Calculated properties

At the ωB97M-V//r2SCAN+rVV10 level, GaMe3 adsorbed on GaN(0001), with three Cl for every four top Ga atoms (associative (non-dissociative) adsorption at 0.95 nm⁻²) (remark: not checked against measurements; partly dissociated, with a bond stretched by over 18%; the slab has an unscreened polarization field; at best metastable, as a reacted form is lower in r2SCAN+rVV10; a bond of the surface opens) shows an adsorption energy (negative if bound) of -0.82 eV.
According to rev-vdW-DF2, the reaction Ta(CH3)3Cl2* → Ta(CH3)3Cl* + Cl* on Al-terminated Al3Ta(110) precovered with 17.9 Ta per nm² (1.4 nm² cell) (remark: this method missed its lab check on clean surfaces' barriers) has an energy of the transition state relative to the gas-phase reactant of -5.29 eV.
At the RPBE//r2SCAN+rVV10 level, the etch step (*Ge)3GeBr + H(g) → (*Ge)2GeHBr + *Ge• (H• breaking the Ge-Ge back bond) on bromine-terminated germanium (111) with one Ge-Br bond per top-layer atom (simulation box with 1.25 nm² in-plane area) (remark: not checked against measurements) shows an adsorption energy before reaction (negative if bound) of 0.07 eV and a reaction energy (from the separated reactants to the product) of -0.49 eV.
At the r²SCAN level, the N-O interstitial pair in Co [#225] (separated by 3.65 Å, 1 host atom adjacent to both, 6 Co around N, 6 Co around O, 108-site supercell) (remark: not checked against measurements; r2SCAN overstates cobalt's moment) shows a binding energy (positive if they attract) of -0.020 eV.
According to r2SCAN+rVV10, SrZrO3 (perovskite, 8 f.u.) with 1 Bi-for-Sr and 1 Li-for-Sr substitutions (most stable of the arrangements considered, mechanically free, symmetry Pm) (remark: not checked against measurements; another form of the cell is lower in this method) has a share of O in the valence band edge of 0.83, a share of Bi in the valence band edge of 0.14, a share of Zr in the conduction band edge of 0.87, a share of O in the conduction band edge of 0.07 and a share of Sr in the conduction band edge of 0.06.
According to ωB97M-V/SMD//B3LYP-D4, the aqueous cleavage of the Si-Ge bond of SiH2(GeH3)-GeH3 (a cluster model of SiGe) by water (6 further explicit waters, in pure water, associative path) (remark: this method missed its lab check; the change with temperature is unreliable; ωB97M-V's barriers for Ge and SiGe are far above those from measured etch rates) has a Gibbs energy barrier at 80 °C (largest rise from the reactants or any minimum reached first) of 112.0 kJ/mol, a log10 of the Eyring rate per bond in s⁻¹ (80 °C, in pure water) of -3.7, a Gibbs energy barrier at 160 °C (largest rise from the reactants or any minimum reached first) of 126.4 kJ/mol and a log10 of the Eyring rate per bond in s⁻¹ (160 °C, in pure water) of -2.3.
According to harmonic transition-state theory on RPBE//rev-vdW-DF2, dissociation of adsorbed AlCl3 into AlCl2* and Cl* on Al-terminated Al3Ti(110) bearing 3.6 CH3CH(CH3)O per nm² (slab area 1.4 × 10⁻¹⁴ cm² per cell) (remark: the layer rearranges into a higher form than its reference, and a lower one may exist; no saddle was found on the path; may be too fast, as any rise to the separated fragments isn't counted) has a log10 of the reaction probability per collision from the gas (300 °C, if the layer doesn't block it) of -5.4.
According to rev-vdW-DF2, a stack of α-In2Se3-type Ga2Se3 (fourfold side down), α-In2Se3-type Ga2Se3 (fourfold side up) and α-In2Se3-type Ga2Se3 (fourfold side down) (bottom to top) in AbBcA BcAaB AbBcA stacking (sites lettered from the bottom, anions in capitals) (remark: not checked against measurements; sensitive to the choice of valence shells) has an interlayer binding energy (per interface) of 16.88 meV/Å².
At the r2SCAN on r2SCAN+rVV10 geometries level, Ge-substituted 2H-MoTe2 (P63/mmc, 2.08% of Te replaced, N_Ge = 5.4×10²⁰ cm⁻³) (layered crystal in bulk form, neutral dopant superlattice, r2SCAN+rVV10 cell parameters of the undoped host, SOC excluded) (remark: not checked against measurements) shows an energy of the conduction valley at K relative to the band edge (undoped host) of 0.139 eV, a change on doping in the energy of the conduction valley at K relative to the band edge of 0.003 eV, a depth of the valence valley at K below the valence band edge (undoped host) of 0.071 eV and a change on doping in the depth of the valence valley at K below the valence band edge of 0.002 eV.
According to HSE, a-InGaZnO (In:Ga:Zn = 1:3:2) with one O atom replaced by Cl (on a host O site, original nearest neighbours Ga (1.84 Å), Ga (1.85 Å) and Zn (1.99 Å)) (remark: a learned potential made the glass; not checked against measurements; one site in one model) has a Fermi level, counted upwards from the conduction band minimum, at which the ion takes two electrons and parts into a neutral O vacancy and a distant ion (charge +1) of 0.13 eV.
According to HISS, a Mo interstitial defect (Mo_i) in alpha-Al2O3 [#167] (N↑ − N↓ equivalent to 1 μB at q = +5 and 2 μB at q = +4) (remark: the same atoms are lower as another defect; an unsure charge correction; such values missed their lab check) has an emission width at 0 K (electron capture at charge +5) of 0.77 eV.
At the HSE level, Gd at the Al position (GdAl) in ordered In0.25Al0.75As [#215] (atomically ordered alloy) shows an only stable charge of 0.00 e.
According to r2SCAN+rVV10, (001)-oriented polar orthorhombic Hf0.5Zr0.5O2 (space group Pca2_1) between short-circuited oxygen-terminated RuO2(100) electrodes (8 cation planes thick, ordered alloy, rutile RuO2 strained to fit the film, abrupt single-domain model, polarization counted from cubic fluorite, with 1/2 O added for each outermost cation at its top interface) (remark: not checked against measurements; sensitive to spin) has a difference between the polarities in the two interfaces' mean electron barrier (polarized up minus down) of 0.68 eV.
At the HSE06 ΔSCF on r2SCAN+rVV10 geometries level, an I atom (bonded to Si, and to Hf of the surface) of intact adsorbed SiI4 on hydroxylated monoclinic HfO2(-111), with 2.3 terminal OH and 2.3 bridging OH per nm² (coverage 0.76 per nm²) (remark: its lab check passed, but had no case like this; partly dissociated, with a bond stretched by over 18%; at best metastable, as a reacted form is lower) shows a core-level I 3d5/2 binding energy (from the vacuum level of the adsorbate-free surface, calibrated to one measured line) of 624.84 eV.
At the PBEsol ΔSCF on r2SCAN geometries level, a Si atom (bonded to 3 O at 1.66 to 1.69 Å and 1 Ti at 2.87 Å; 1.1 Å from the defect's centre; 3.0 Å into the amorphous SiO2 from the electrode's outer plane) at an O vacancy (2.0 Å into the amorphous SiO2 from the electrode's outer plane) in a stack of junction of amorphous HfO2 and amorphous SiO2 between TiN(001) slabs with its oxygen content raised by 1.7 atoms per square nanometer (remark: atoms' shifts narrowly missed their lab check; one small model of the interface; the stack has a lower, rebuilt form; the frozen core made Si's shifts 12% too large in test molecules) shows a core-level Si 2p binding-energy shift (relative to the same atom without the defect) of -1.54 eV, an initial-state part of the Si 2p shift (relative to the same atom without the defect) of -0.72 eV and a final-state (screening) part of the Si 2p shift (relative to the same atom without the defect) of -0.82 eV.
According to r2SCAN+rVV10//rev-vdW-DF2, Si2H6 on Si-terminated tetragonal WSi2(112) in the presence of preadsorbed fluorine (14.5 × 10¹⁴ atoms/cm²) (slab area 1.24 × 10⁻¹⁴ cm² per cell) (remark: the same calculation in rev-vdW-DF2 missed its lab check on clean surfaces; the surface itself rearranges; the layer rearranges into a lower form than its reference; the layer has a lower arrangement that the search missed; may include a further rebuilding of the surface) has an adsorption energy (negative if bound) of -0.33 eV and a change in adsorption energy from the clean surface (positive if weaker) of 0.06 eV.